First-principles data

We ran HSE06-D3(BJ)//r2SCAN+rVV10 on the reaction [C4H12NSi]* + Ru(C6H6)(chd) → [C4H12NSi]Ru(C6H6)* + chd (Ru(C6H6)(chd) = (benzene)(1,3-cyclohexadiene)ruthenium) at a full inhibitor layer of bis(dimethylamino)dimethylsilane (bound by SiMe2(NMe2)2 + H* → SiC4H12N* + C2H7N; 2.1 per nm²), less one molecule per cell, on amorphous SiO2 with 4.1 OH per nm² (1.45 nm² cell) (remark: not checked against measurements; one patch of a glass that a learned potential made; the reference layer relaxed to a lower form; the slab has a lower form) and found that its reaction energy (from the separated reactants to the separated products) is 2.20 eV. We ran optB88-vdW//r2SCAN+rVV10 on the reaction Mo(PhEt)2 → Mo(PhEt)* + PhEt (Mo(PhEt)2 = bis(ethylbenzene)molybdenum) on amorphous Al2O3 with 7.2 OH per nm² (2.22 nm² cell) (remark: not checked against measurements; one patch of a glass that a learned potential made; other bonds change too; the slab has a lower form) and found that its reaction energy (from the separated reactants to the adsorbed products) is 0.45 eV, its reaction energy (from the separated reactants to the separated products) is 1.23 eV and its desorption energy of the gaseous product is 0.78 eV. When the surface reaction BH2N(C(CH3)(NCH3))(CH3)(ads) → Me-amd(ads) + BH2(ads) on Ru(0001) (Me-amd: N,N'-dimethylacetamidinate) is calculated with RPBE//rev-vdW-DF2 (remark: not checked against measurements), the reaction energy (each species adsorbed separately) is 0.40 eV. We ran rev-vdW-DF2 on CH3I* → CH3* + I* on the Si-terminated Mo3Si(110) surface (remark: not checked against measurements) and found that its reaction energy (each species adsorbed separately) is -1.15 eV. We ran optB88-vdW//rev-vdW-DF2 on the surface reaction CH3NH_ads → CH3_ads + NH_ads over Ni(111) (remark: not checked against measurements) and found that its reaction energy (each species adsorbed separately) is -0.35 eV. When the reaction BH2N(CH3)2* → BHN(CH3)2* + H* on Mo(110) is calculated with RPBE//rev-vdW-DF2 (remark: not checked against measurements), the reaction energy (each species adsorbed separately) is -0.06 eV. When Ta(NH3)Cl2(ads) → TaCl2(ads) + NH3(ads) on ε-TaN(10-11) (N termination) is calculated with RPBE//rev-vdW-DF2 (remark: this method puts whole depositions too far uphill), the reaction energy (each species adsorbed separately) is -0.48 eV. We ran rev-vdW-DF2//r2SCAN+rVV10 on the reaction SiHCl3 → SiHCl2* + Cl* on bare Ge(100), with buckled dimers (p(2×2)) (1.28 nm² cell) (remark: not checked against measurements) and found that its reaction energy (from the separated reactants to the adsorbed products) is -1.36 eV. When the reaction [C4H12NSi]* + Ru(tmm)(CO)3 → [C4H12NSi]Ru(tmm)(CO)2* + CO (Ru(tmm)(CO)3 = tricarbonyl(trimethylenemethane)ruthenium) at a full inhibitor layer of bis(dimethylamino)dimethylsilane (bound by SiMe2(NMe2)2 + H* → SiC4H12N* + C2H7N; 2.0 per nm²), less one molecule per cell, on amorphous TiO2 surface with an OH density of 4.1 nm⁻² (1.46 nm² periodic slab model) is calculated with optB88-vdW//r2SCAN+rVV10 (remark: not checked against measurements; one patch of a glass that a learned potential made), the reaction energy (from the separated reactants to the adsorbed products) is 0.74 eV and the reaction energy (from the separated reactants to the separated products) is 1.06 eV. When the reaction Co(CH2CHCH2)* → Co(CH2CHCH)* + H* on Al/Co-terminated CoAl(110) is calculated with RPBE//rev-vdW-DF2 (remark: this method puts whole depositions too far uphill; the program warned about an electronic state), the reaction energy (each species adsorbed separately) is 0.35 eV. When the reaction CH3NH2* → CH3* + NH2* on Mo/N-terminated β-Mo2N(001) is calculated with RPBE//rev-vdW-DF2 (remark: not checked against measurements), the reaction energy (each species adsorbed separately) is -0.18 eV. We ran rev-vdW-DF2 on SiH2CH3* dissociation into CH3* and SiH2* on the Co/Si-terminated CoSi2(110) surface (remark: not checked against measurements) and found that its reaction energy (each species adsorbed separately) is 0.32 eV. We ran RPBE//rev-vdW-DF2 on the reaction Si(CH3)(N(C(CH3)(NCH3))(CH3))* → Me-amd* + SiCH3* on Cu(111) (Me-amd: N,N'-dimethylacetamidinate) (remark: not checked against measurements) and found that its reaction energy (each species adsorbed separately) is 0.15 eV. We ran RPBE//r2SCAN+rVV10 on the reaction SiH2Cl* + H* → SiH2* + HCl(g) (elimination from an adsorbed fragment; the group's Cl leaves with the other site's H) at two bonded surface atoms (Ge-SiH2Cl and Ge-H) on hydrogen-passivated silicon (110) surface outside the reaction site (1.25 nm² simulation cell) (remark: not checked against measurements) and found that its reaction energy (to the separated products, at the best site found) is 1.95 eV. We ran RPBE//rev-vdW-DF2 on the dissociation of adsorbed CH2OH into adsorbed CH2 and OH on the Si-terminated (112) surface of tetragonal MoSi2 (remark: not checked against measurements) and found that its reaction energy (each species adsorbed separately) is -1.26 eV. When the reaction N-H* + Hf(OtBu)4 → N-Hf(OtBu)3* + tBuOH (Hf(OtBu)4 = tetrakis(tert-butoxo)hafnium) on AlN(0001) with 3/4 ML NH2 and 1/4 ML NH3 on the top-layer Al atoms (1.00 nm² periodic slab model) is calculated with r2SCAN+rVV10 (remark: not checked against measurements; the polar slab has an unscreened field), the reaction energy (from the separated reactants to the adsorbed products) is -0.04 eV, the reaction energy (from the separated reactants to the separated products) is 0.32 eV, the reaction energy (from the separated reactants to the separated products, with the surface annealed) is -1.24 eV and the desorption energy of the gaseous product is 0.35 eV. When the reaction Si-O + H2O → Si-OH + H-O of one molecule with one Si-O bond in a-Na2Si2O5 (at a single typical bond 1.58 Å long, where the attacked silicon has 4 Si–O bonds and the leaving oxygen has 1 O–Si and 3 O–Na bonds, the reacting one at 92°, 108° and 132° to the others) is calculated with PBE0-D3(BJ) on r2SCAN+rVV10 geometries (remark: the same calculation in r2SCAN+rVV10 missed its lab check on reaction energies; a learned potential made the glass; other bonds change too; the search is unsure in glasses with a metal; the attacked bond doesn't fully break), the reaction energy (from the free gas and the empty glass, negative if favourable) is 0.08 eV. We ran RPBE//rev-vdW-DF2 on the surface reaction BHOH_ads → BOH_ads + H_ads on single-crystal W(110) (remark: not checked against measurements) and found that its reaction energy (each species adsorbed separately) is -0.18 eV. We ran r2SCAN+rVV10 on the reaction Ru(dmbd)(CO)3 → C9H9O3Ru* + H* (by C-H scission; Ru(dmbd)(CO)3 = tricarbonyl(2,3-dimethylbutadiene)ruthenium) on bare Co(0001) (0.84 nm² cell) (remark: not checked against measurements) and found that its reaction energy (from the separated reactants to the adsorbed products) is -2.87 eV. When the reaction cyclo[CH(SiI)CHCHCHCH]* → cyclo[CH(Si)CHCHCHCH]* + I* on Si-terminated PtSi(011) (axes b < a < c) is calculated with RPBE//rev-vdW-DF2 (remark: not checked against measurements), the reaction energy (each species adsorbed separately) is -0.36 eV. We ran rev-vdW-DF2 on CH3CHCHC* dissociation to CH2CHCHC* + H* over the Ru/Si-terminated CsCl-type RuSi(110) slab (remark: not checked against measurements) and found that its reaction energy (each species adsorbed separately) is 0.52 eV. We ran RPBE//rev-vdW-DF2 on the reaction Al(CH3)2Cl2* + NiCl* → Al(CH3)Cl2* + Ni(CH3)Cl* on Al/Ni-terminated NiAl(110) (remark: this method puts whole depositions too far uphill) and found that its reaction energy (each species adsorbed separately) is -0.41 eV. When the reaction AlH3Cl* + Cu* → AlH2Cl* + CuH* on Al-terminated θ-CuAl2(001) is calculated with rev-vdW-DF2 (remark: this method puts whole depositions too far uphill; the surface itself rearranges), the reaction energy (each species adsorbed separately) is 0.04 eV. We ran rev-vdW-DF2//r2SCAN+rVV10 on the etch step (*C)3SiH + OH(g) → (*C)3Si• + H2O(g) (OH• taking H) on 4H-SiC(0001) slab whose top-layer Si atoms are each capped with a single H (lateral cell size: 0.98 nm²) (remark: not checked against measurements; on the hexagonally stacked one of this polytype's two terraces) and found that its reaction energy (from the separated reactants to the separated products) is -1.49 eV, its reaction energy (from the separated reactants to the adsorbed products, before desorption) is -1.64 eV and its desorption energy of the gaseous product is 0.16 eV.